Calculated properties

free-standing ZrO2 slab (parent phase: polar orthorhombic Pca21, orientation: (111), cation layers: 10), polar axis: c, adsorbates: none by one-shot HSE06 on r2SCAN+rVV10 orbitals and geometries (remark: not checked against measurements; the k-mesh can miss a band edge) => ionisation energy E_I on the P+ side 4.61 eV, ionization potential of the negatively polarized surface 7.91 eV, electron affinity E_vac − E_C on the side with positive bound polarization charge 2.37 eV, EA (negative polar face) 5.67 eV, computed bandgap energy (counting any surface states) 2.24 eV
vacuum-separated HfO2 (-101) slab containing 8 cation layers and constructed from the monoclinic structure (space group P21/c), 5 H2O(ads) per side per cell, cell area 35 Å² by one-shot HSE06 on r2SCAN+rVV10 orbitals and geometries (remark: not checked against measurements; some molecules are loosely bound and turn easily; sensitive to the arrangement of H; the k-mesh can miss a band edge) => IE (higher-E_vac face) 6.84 eV, IE (lower-E_vac face) 6.73 eV, electron affinity E_ea of the termination with the higher vacuum energy 1.03 eV, EA (lower-vacuum-level face) 0.92 eV, computed bandgap energy (counting any surface states) 5.81 eV
free-standing Hf0.5Zr0.5O2 slab (parent phase: polar orthorhombic Pca21, orientation: (011), cation layers: 8), polar axis c, Hf and Zr in alternate planes, with 1 × (O²⁻ added on the positive face and O²⁻ taken off on the negative face) per 37 Å² cell by r2SCAN+rVV10 (remark: not checked against measurements; it may have no barrier to the lower form; only metastable; the k-mesh can miss a band edge) => ionisation energy E_I on the P+ side 6.92 eV, ionization potential of the negatively polarized surface 5.46 eV, electron affinity E_vac − E_C on the side with positive bound polarization charge 3.20 eV, EA (negative polar face) 1.74 eV, computed bandgap energy (counting any surface states) 3.72 eV
a free-standing (10-10) film of 6 cation layers cut from α (corundum, R-3c) Al2O3, indexed on a 4.8 × 4.8 × 13.0 Å cell, bare by r2SCAN+rVV10 (remark: the same calculation in HSE06 missed its lab check; the k-mesh can miss a band edge) => ionization energy (IE) from the bulk VBM to the mean vacuum level of the two faces 8.06 eV
free-standing brookite TiO2 nanosheet with (100) faces and 3 cation layers, bare slab, Miller indices for a 9.2 × 5.4 × 5.1 Å cell by r2SCAN+rVV10 (remark: not checked against measurements; the k-mesh can miss a band edge) => IE (higher-E_vac face) 8.36 eV, IE (lower-E_vac face) 8.19 eV, electron affinity E_ea of the termination with the higher vacuum energy 5.19 eV, EA (lower-vacuum-level face) 5.01 eV, computed bandgap energy (counting any surface states) 3.18 eV